Computed values

formula, case, method, remark, result
Si-I, "complex of a Ga substitutional and a C interstitial (Ga_Si–C_i), total magnetic moment 1 μB for q = 0 and 0 μB for q = -1, metastable configuration at q = 0", DD-r2SCAN, such values missed their lab check, emission linewidth at 0 K for electron capture by the 0 charge state 0.13 eV; emission linewidth at 0 K for hole capture by the -1 charge state 0.13 eV
monoclinic HfO2, "Re dopant on a Hf site (Re_Hf), μ_tot(q = +3) = 0 μB, μ_tot(q = +2) = 1 μB", HISS, such values missed their lab check, emission linewidth at 0 K for electron capture by the +3 charge state 0.55 eV